Computed values

Task: estimate the transition-state theory on ωB97M-V//r2SCAN+rVV10 result for the reaction [C2H3O2]* + AlMe2(OiPr) → Me* + [C2H3O2]AlMe(OiPr) (AlMe2(OiPr) = isopropoxodimethylaluminium) at a full inhibitor layer of acetic acid (bound by AcOH + OH* → C2H3O2* + H2O; 3.4 per nm²), less one molecule per cell, on amorphous SiO2 with 4.1 OH per nm² (1.45 nm² cell, gas at 10 Pa) (remark: not checked against measurements; a higher saddle may lie on the way; an unconfirmed saddle; one patch of a glass that a learned potential made; the slab has a lower form; with estimated vibrations).
Answer: log10(r_net / s⁻¹) per site at 150 °C, competing reactions neglected -4.9, log10(r_net / s⁻¹) per site at 250 °C, competing reactions neglected -4.0 and log10(r_net / s⁻¹) per site at 350 °C, competing reactions neglected -3.8

Q: What does transition-state theory on r2SCAN+rVV10 give for the reaction CH3O3S* + H* → MeSO3H at a full inhibitor layer of methanesulfonic acid (bound by MeSO3H + NH2* → CH3SO3* + NH3; 3.4 per nm²) on amorphous Si3N4, surface groups: 4.3 NH2/nm² + 4.3 NH/nm² (1.16 nm² cell) (remark: this method missed its lab check on layers' densities and losses; a lower path may exist; its edge-sharing tetrahedra may be unusually reactive; one patch of a glass that a learned potential made; the loss may only thin the layer; the slab has a lower form)?
A: The log10(r_net / s⁻¹) per site at 150 °C, competing reactions neglected is -32.0, the log10(r_net / s⁻¹) per site at 250 °C, competing reactions neglected is -22.4, the log10(r_net / s⁻¹) per site at 350 °C, competing reactions neglected is -15.9 and the log10(r_net / s⁻¹) per site at 450 °C, competing reactions neglected is -11.2.